DFT results

α-cristobalite SiO2(101) with 4.9 single silanols per nm², band of the O-H stretch of weakly hydrogen-bonded OH bonded to Si (one mode per cell) at the reacting site after the step O-H* + Hf(OiPr)4 → O-Hf(OiPr)3* + iPrOH, 1.6 nm² cell by DFT (PBEsol) (remark: not checked against measurements; another conformer than in r2SCAN+rVV10; the product may have lower forms; rough, from few k-points) -> in-plane infrared intensity I_x + I_y per cell 500 km/mol